compound & symmetry & system & method & remark & result \\
\hline
SnCuInS$_3$ & Ama2, #40 & - & r2SCAN & - & ΔE$_f$ -0.47 eV atom⁻¹ \\
AuTlI$_6$ (110) & C2/m, #12 & 12.9 Å film & PBEsol & - & ionisation energy 5.87 eV \\
CuAlSTe & Cc & - & GW (G₀W₀@r²SCAN) & - & calculated bandgap 2.29 eV \\
CdBaP$_2$O$_7$ & P-1, #2 & neutral antisite P on the Cd sublattice (PCd), 44-atom cell & OFR2 & - & calculated highest occupied to lowest unoccupied eigenvalue gap 1.717 eV \\
V5Se4 & I4/m & Au substituting for V (12-fold site), 1 in 15 & r²SCAN+SOC & - & density of electronic states g(E) within roughly 0.4 eV on either side of the Fermi level 0.777 states/eV per atom \\
YB$_2$C (100) & Pbam, #55 & 6.7 Å film & PET-OMAD-S (machine-learned potential) & - & γ$_{surf}$ 2.49 J/m^2 \\
tetragonal Cu2VNbGe4 & P4mm & tantalum-on-vanadium substitution (Ta_V), substitution level 1/4 & r2SCAN & - & unit-cell edge length a 3.648 Å; c-axis lattice parameter 8.834 Å; mean distance between the dopant and its 12 nearest neighbours 2.795 Å; volumetric strain based on volume per atom 1.056 % \\
CrKO$_2$ (11-20) & P6$_3$/mmc, #194 & 4.6 Å film & r²SCAN+rVV10 & not the ground state & maximum site-projected spin moment 2.620 μ_B \\
VMoSe$_3$Te & P3m1, #156 & - & PBEsol+DMFT & - & largest local d moment surviving at long times in the paramagnet 0.658 μ_B; largest equal-time local magnetic moment of any d shell 1.903 μ_B \\
CeNiZn & P-62m & neutral Ni-on-Ce antisite, 27-atom cell, from the pure elements & HSE06 & doubtful: it includes the strain energy of another functional's geometry & defect formation enthalpy ΔH$_f$ 2.70 eV \\
GaTl$_2$LiF$_6$ (11-20) & P-3m1, #164 & 8.8 Å film & HSEsol & - & ionisation energy 8.21 eV \\
La$_4$MgN & P-1, #2 & - & r2SCAN & - & density of electronic states g(E) within roughly 0.4 eV on either side of the Fermi level 0.998 states/eV per atom \\
Ga$_2$Cu$_2$Y & P4/nmm, #129 & - & PBEsol & without LO-TO splitting & highest optical phonon frequency at Γ 259 1/cm \\
ordered Mg$_{0.5}$Zn$_{0.5}$Se & Cm, #8 & - & revM11 & - & calculated widest gap in the density of states around E$_F$ 7.356 eV; calculated highest occupied to lowest unoccupied eigenvalue gap 7.356 eV \\
ScCaB$_4$ & P6/mmm, #191 & - & r²SCAN+rVV10 & - & density of electronic states g(E) within roughly 0.4 eV on either side of the Fermi level 0.217 states/eV per atom \\
Al$_3$CoRu$_2$ (101) & P4/mmm, #123 & 5.6 Å film & HSE06 & - & calculated bandgap 0.00 eV \\